Calculated properties

1. amorphous In-Ga-Zn oxide (In:Ga:Zn = 10:1:1), O atom (bonded to 3 In; 3.56 Å from the defect) at interstitial H (charge -1; as H on metal; nearest metals Zn at 1.9 Å, Ga at 2.0 Å, In at 2.1 Å, In at 3.1 Å and In at 3.1 Å): LAK on r2SCAN geometries (remark: such values missed their lab check; a learned potential made the glass; usually not the lowest form at this charge) C_Q(¹⁷O) 4.94 MHz
2. InGaZnO4:La (R3m, 11.1% substitution on the Zn site, [La] = 1.4×10²¹ cm⁻³), crystal with Ga and Zn in separate layers, periodic array of neutral dopants, at the undoped r2SCAN lattice, no spin-orbit coupling: HSE06 on r2SCAN geometries (remark: this method missed its lab check) calculated host band gap change from the same number of free electrons alone (jellium countercharge, no dopant atoms) -0.130 eV, blue shift of the absorption edge of the undoped host at the same electron concentration in jellium 1.257 eV, optical mass of the pristine host at the same free-electron density with compensating jellium 0.443 m_e, unscreened ħω_p (undoped host, same electron count, jellium background) 2.06 eV
3. BP (F-43m) with 6.25% of the B atoms replaced by Sn (2.7×10²¹ cm⁻³), periodic array of neutral dopants, at the undoped r2SCAN lattice, no spin-orbit coupling: r²SCAN (remark: the same calculation in HSE06 missed its lab check) optical effective mass m*_opt from rigidly filling the undoped host's conduction band with as many electrons 0.443 m_e, rigid-band unscreened plasma energy of the pristine host at equal electron density 2.89 eV
4. one incorporated water molecule, molecular or as an OH pair, in amorphous Ga-Zn-O with atomic ratio Ga:Zn = 5:1, at a site beside a void where it rests at charge 0 as a whole molecule, with O bonded to Ga at 2.05 Å: HISS (remark: a learned potential made the glass; not checked against measurements, and a related check on crystals missed; one site in one model; includes a lasting rearrangement of the glass) energy of the dissociated state (two OH groups) relative to the molecular state 0.63 eV
5. Sr-doped antipolar orthorhombic Pbca Hf0.5Zr0.5O2 with 6.25% Sr on the cation sites and 3.12% charge-compensating O vacancies on the O sites, clamped to the polar phase's (001) plane at -2% biaxial strain, in its own lowest orientation, one quasi-random Hf15Zr15Sr2O62 cell: r2SCAN+rVV10 cell volume divided by the number of cation sites 33.73 Å³, average in-plane stress (positive = tensile, negative = compressive) -0.2 GPa
6. (100) face of bare copper, ordered monolayer of the thiol C6H5F9S (R-SH → RS* + ½ H2, R = 1H,1H,2H,2H-perfluorohexyl), 3.16 molecules per nm², 1 per cell: r2SCAN+rVV10 on rev-vdW-DF2 geometries (remark: not checked against measurements; without the metal adatoms that real thiolates bind) reaction energy per molecule relative to the uncoated surface and gas-phase molecules (negative = favorable) -2.25 eV
7. α-Al2O3 (R-3c, #167), Si-Zr pair (Si(Al)–Zr(Al)), charge +1, spin 1/2, about C1 symmetry, nucleus: Al with 6 O at 1.83 to 2.03 Å, 3.53 Å from the atom with the most spin: PBEsol on HSE06 geometries (remark: this charge is never the stable one; the isotropic part lacks core polarization) a_iso(²⁷Al) 36.8 MHz, b(²⁷Al) = (A∥ − A_iso)/2 1.39 MHz
8. B4 ZnO, Na-S pair (Na(Zn)–S(O)), charge 0, spin 1/2, about C3v symmetry, nucleus: O with 3 Zn at 1.91 to 1.94 Å and 1 Na at 2.13 Å, 3.44 Å from the atom with the most spin, mean of 3 alike: PBEsol on HSE06 geometries (remark: this charge is never the stable one; not a gapped ground state in this method) isotropic hyperfine parameter a for ¹⁷O -2.46 MHz, ¹⁷O anisotropic HFCC A_aniso (A∥ = A_iso + 2A_aniso) -6.56 MHz, ¹⁷O nuclear quadrupole coupling e²Qq/h 3.91 MHz, local spin population from Voronoi analysis 0.045 electrons
9. wurtzite AlN (P63mc), Zn on Al's site next to interstitial H, charge +1, spin 1/2, about Cs symmetry, nucleus: N with 3 Al at 1.90 to 1.94 Å and 1 Zn at 2.04 Å, with the most spin: r2SCAN on HSE06 geometries e²Qq/h (¹⁴N) 3.96 MHz, local spin population from Voronoi analysis 0.395 electrons
10. amorphous InGaZnO4, O atom (bonded to 2 In and 2 Zn; 2.70 Å from the defect) at interstitial H (charge -1; as H on metal; nearest metals In at 1.8 Å, In at 2.2 Å, Zn at 2.4 Å, Ga at 3.1 Å and Ga at 3.3 Å): HSE06 on r2SCAN geometries (remark: such values missed their lab check; a learned potential made the glass; usually not the lowest form at this charge; includes a lasting rearrangement of the glass) C_Q(¹⁷O) 1.58 MHz
11. β-Si3N4(0001) surface with 6.0 Si-H and 6.0 NH groups per nm², etch step (*N)2(*NH)SiH + HF(g) + HF(g) → (*N)(*NH)SiHF + *NH + HF(g) (HF breaking the Si-N back bond (to *N), with a second HF as the proton's relay), 1.50 nm² cell: transition-state theory on HSE06-D3(BJ)//r2SCAN+rVV10 with a ωB97M-V cluster correction (remark: r2SCAN+rVV10 missed its lab check on barriers; the products lie above the transition state) log10(k/s⁻¹) for barrier crossing from the adsorbed state at 25 °C -3.0, log10(k/s⁻¹) for barrier crossing from the adsorbed state at 250 °C 3.5, log10(k/s⁻¹) for barrier crossing from the adsorbed state at 600 °C 6.9
12. tetragonal Ru2Al3 (I4/mmm, #139), Ti impurity, rich limits set by the pure elements or spontaneous vacancies, ignoring other compounds: RPBE on r2SCAN geometries (remark: the same calculation in r2SCAN missed its lab check; this route is in doubt) activation energy for Ru-vacancy-mediated diffusion at equilibrium under Ru-rich conditions, referenced to the most stable site 7.63 eV, Ru-rich equilibrium activation enthalpy of diffusion via V_Al, with its most stable site as the zero of energy 2.63 eV, Al-rich equilibrium activation enthalpy of diffusion via V_Ru, with its most stable site as the zero of energy 3.49 eV, activation energy for Al-vacancy-mediated diffusion at equilibrium under Al-rich conditions, referenced to the most stable site 4.09 eV
13. interstitial C near the interface of SiO2 on Si(001) (model 2), 1.3 Å into the Si from interface 1, bonded to 3 Si at charge +1, bonded to 3 Si at charge -2: HSE06 (remark: one site in one model; its rebonding leaves an atom further out short of a bond) net spin moment, q = -2 0.00 μ_B, minimum bond length at the C atom (C–Si bond), charge state -2 1.755 angstrom, IAO charge of the C atom, charge state -2 -1.21 e
14. breaking of the In-N bond in a cluster model of InN, In(OH)2(H2O)-NH2, on reaction with H3PO4 in the aqueous phase, 3 further explicit waters, etchant at 1 mol/L, an alternative to the lowest path found, a path on which the metal first binds the new group: ωB97M-V/SMD//B3LYP-D4 (remark: this method missed its lab check; the metal has fewer neighbors than in many solids, so may react far more easily than its film; the metal may hold too few waters; ωB97M-V's barriers on metals are below measured ones) free energy of activation ΔG_act (25 °C, max. rise from reactants or any prior minimum) 61.2 kJ mol⁻¹
15. Rh_Ir substitutional defect in the outermost plane of the stepped Ir(211) facet: r2SCAN+rVV10 on rescaled rev-vdW-DF2 geometries (remark: the same calculation in rev-vdW-DF2 missed its lab check on pure metals) substitution energy of Rh for Ir relative to bulk Rh and bulk Ir -0.35 eV, energy of the impurity at this site relative to the same kind of site 4.6 Å deep (negative means more stable here) -0.27 eV
16. γ-InSe (R3m) with As on 3.12% of the Se sites (5.3×10²⁰ cm⁻³), bulk layered crystal, periodic array of neutral dopants, site beside 3 In (in its layer's lower half, along z), at the undoped r2SCAN+rVV10 lattice, site symmetry 3m, no spin-orbit coupling: HSE06 on r2SCAN+rVV10 geometries (remark: this method missed its lab check; another form is close in energy, and other methods may prefer it) conductivity effective mass along c for the undoped host with rigid bands at the same hole concentration 0.240 m_e, m*_opt ⊥ c (rigid-band model of the undoped host at the same hole density) 1.33 m_e
17. α-cristobalite SiO2(101) with 4.9 single silanols per nm², C atom (in C8H17FeN2; bonded to 3 H and C; C-C 1.50 Å) of the adsorbed product of the step O-H* + Fe(iPr-amd)2 → O-Fe(iPr-amd)* + HiPr-amd (iPr-amd = N,N'-diisopropylacetamidinato), coverage 0.61 per nm²: PBEsol ΔSCF on r2SCAN+rVV10 geometries (remark: its lab check passed, but had no case like this; the product may have lower forms; less sure, as electrons probably drifted into a level that the hole pulls down) C 1s BE (vs. E_vac of the adsorbate-free surface, one-point calibration to experiment) 290.75 eV
18. bare β-Ga2O3(010), F atom (bonded to Ga of the surface) of reacted hexafluorobutadiene (split into F (on Ga) and C4F5 (on Ga and O)), coverage 0.73 per nm²: r2SCAN+rVV10 (remark: the surface is metastable, as it has a lower form; other products may be lower) fluorine–gallium bond distance to the surface 1.77 angstrom, height along the surface normal, measured from the adsorbate-free slab's topmost heavy atom 1.3 angstrom
19. CH2CNH/NiSi(010) (Ni/Si-terminated, axis convention b < a < c): r2SCAN+rVV10//rev-vdW-DF2 (remark: the same calculation in rev-vdW-DF2 missed its lab check on binding energies) adsorption free energy in the harmonic approximation at 200 °C and 10 Pa -1.81 eV, adsorption free energy in the harmonic approximation at 300 °C and 10 Pa -1.53 eV, adsorption free energy in the harmonic approximation at 400 °C and 10 Pa -1.24 eV
20. Ta3N5 (Cmcm), interstitial Ag: DD-RSH-CAM (remark: a lower state may be missing; a further charge may be stable; this method missed its lab check) lowest stable charge state q 0.00 e
21. SiC(CH3)(CHC(CH3)(O))(O) adsorbed on Rh(100): rev-vdW-DF2 (remark: this method missed its lab check) formation energy with CH4(g), H2O(g), SiH4(g) and H2(g) as reference species 2.88 eV
22. CO_ads → C_ads + O_ads on Mo(110) (Br precoverage = 6.2 nm⁻²), 1.12 nm² cell: harmonic transition-state theory on RPBE//rev-vdW-DF2 (remark: the barrier may be too high, as the path starts above the reactants' lowest state) log10(k1/s⁻¹), forward step, T = 200 °C -2.8, log10(k1/s⁻¹), forward step, T = 300 °C -0.2, log10(k1/s⁻¹), forward step, T = 400 °C 1.6, 300 °C reverse rate constant per site at unit coverages, log10(k/s⁻¹) -8.9
23. nitrogen substituting for oxygen near the interface of amorphous Al2O3 on amorphous InGaZn4O7, 2.3 Å into the amorphous Al2O3 from interface 1, at a site bonded to 4 Al: HSE06 (remark: one site in one model; this method missed its lab check) effective correlation energy U_eff at charge state 0 0.17 eV
24. monoclinic HfO2 (P21/c, #14), Mg-S pair (Mg(Hf)–S(O)), in its lowest form at each charge: DD-r2SCAN (remark: its two charges lie on unlike sites or axes; not checked against measurements) (+2/0) CTL above the VBM 2.97 eV, d(ET − EV)/dp, +2/0 level 11 meV/GPa, pressure coefficient of the energy separation from the (+2/0) level up to the CBM -4 meV/GPa
25. amorphous In-Ga-Zn oxide (In:Ga:Zn = 1:1:4), O atom (bonded to 2 In, 1 Ga and 1 Zn; 3.68 Å from the defect) at interstitial H (charge -1; as a hydroxyl; nearest metals Ga at 2.4 Å, Ga at 2.6 Å, Ga at 2.6 Å, Zn at 2.7 Å and Zn at 2.8 Å): HSE06 on r2SCAN geometries (remark: such values missed their lab check; a learned potential made the glass; it may ionize in a larger cell; metals trap two of the electrons, and in HSE06 such forms are almost never as stable as charge +1; includes a lasting rearrangement of the glass) C_Q(¹⁷O) -1.90 MHz
26. hydroxylated hexagonal La2O3(0001) surface at a coverage of 10.0 OH nm⁻², C atom (in C5H7O2; bonded to 3 H and C; one of 2 alike) of reacted acetylacetone (enol) (split into C5H7O2 (on La) and H (on O)), coverage 0.83 per nm²: PBEsol ΔSCF on r2SCAN+rVV10 geometries (remark: its lab check passed, but had no case like this; one of several forms of this termination; the surface is metastable, as it has a lower form; other products may be lower; a little less sure, as it converged slowly) C 1s BE (vs. E_vac of the adsorbate-free surface, one-point calibration to experiment) 289.06 eV
27. Na-doped, O-deficient tetragonal ZrO2 (P42/nmc) with Na on 6.25% of cation sites and compensating vacancies on 4.69% of O sites, stress-free, one quasi-random Zr30Na2O61 cell: r²SCAN (remark: not checked against measurements; the tetragonal cell is distorted, and is tetragonal only on average) average ion-clamped dielectric constant ε∞ 4.87
28. cubic OsAl (Pm-3m, #221), freestanding NW (wire axis ∥ [110], D = 0.57 nm), 8 atoms per repeat, as Al4Os4: PBEsol on rescaled r2SCAN geometries (remark: partly reconstructed from the ideal cut) N(EF) 0.384 states/(eV atom)
29. gaseous LiF, name: lithium fluoride: binary-encounter-Bethe (BEB) theory on G0W0 levels//ωB97X-D3(BJ) (remark: this method missed its lab check) maximum total ionisation cross section by electron impact 3.27 Å²
30. amorphous In-Ga oxide (In:Ga = 1:2), O atom (bonded to 2 In and 2 Ga; 3.71 Å from the defect) at an O vacancy holding one H (charge -1; as H on metal; the missing O was bonded to 1 In and 3 Ga; nearest metals Ga at 1.4 Å, Ga at 2.0 Å, Ga at 2.3 Å, In at 3.1 Å and Ga at 3.3 Å): HSE06 on r2SCAN geometries (remark: such values missed their lab check; a learned potential made the glass; metals trap two of the electrons, and in HSE06 such forms are almost never as stable as charge +1) C_Q(¹⁷O) -4.12 MHz
31. trigonal Ta2N (P-31m, #162), Br hopping between interstitial positions: RPBE on rescaled r2SCAN geometries (remark: not checked against measurements; the lowest interstitial has a host atom off its site, which may take a high barrier to reach; in the undisturbed crystal it would dissolve less, bind to vacancies more strongly and perhaps move faster; the small cell strains the interstitial, raising its energy; the small cell strains the saddle, raising its energy; reaching this path from the most stable site may cost more) 3D migration energy barrier Em without zero-point correction 2.04 eV, ZPE-corrected 3D migration barrier (ZPE from r2SCAN) 2.04 eV
32. Si-H bond cleavage in Si(SiH3)3-H (Si cluster model) by aqueous HF, 2 further explicit waters, etchant at 1 mol/L, associative path: LC-ωPBE-D3(BJ)/SMD//B3LYP-D4 (remark: this method missed its lab check; in ωB97M-V/SMD it lies below a neighboring minimum, so is no barrier from that side) relative Gibbs free energy of TS1 (Si-F bond forming and 2 H transfers, 25 °C, separated reactants set to zero) 123.0 kJ mol⁻¹